First-principles data

Within DFT-r2SCAN, Sr3V2MoGe3 in Pmma (remark: the magnetic order is undecided) is found to have a max. atomic moment of 1.34 μ_B, a μ_0M_s of 0.01 T and a spin polarization ratio at the Fermi energy (absolute value) of 1 %.
Within DFT-r2SCAN, tetragonal Ca₂Cl₂Fe₂O₅Sr in I4/mmm is found to have a volume of 14.5 Å³/atom.